Calculated properties

ωB97M-V/C-PCM//B3LYP-D4 with no outer waters run on aqueous-phase ligand exchange between [CrO2(OH)2] and C2H4O2 yielding [CrO3(C2H4O2)] + H2O, ligand, in any protonation state: acetate (remark: not checked against measurements, and ωB97M-V/SMD's mean absolute error on binding constants is 9.3 log units) finished: logarithmic equilibrium constant log K at 25 °C = -4.8